Sn2Ge3C (space group #8) was studied in PET-OMAD-S (machine-learned potential), where its bulk modulus equals 74 GPa.

Au4Sr3BaSb4 (space group #12) was studied in PET-OMat-S (machine-learned potential), where its bulk modulus equals 46 GPa.

AuLi4I2Cl (space group #10) was studied in DFT-PBEsol, where its bulk modulus equals 27 GPa.

YAgS2 (space group P3m1) was studied in PET-MAD-S 1.6+D3(BJ) (machine-learned potential), where its bulk modulus equals 66 GPa.